First-principles data

According to r2SCAN meta-GGA, Sr2Zn3AlSi4 (P-4m2, no. 115) has a Re(ε) at 633 nm of 10 and an imaginary part of the dielectric function at 633 nm of 14.

At the r2SCAN meta-GGA level, Cr3SiB4 (Pmmm, no. 47) shows a shortest B–B distance of 1.72 angstrom, a Si–B nearest-neighbor distance of 2.10 angstrom and a Cr–B nearest-neighbor distance of 2.16 angstrom.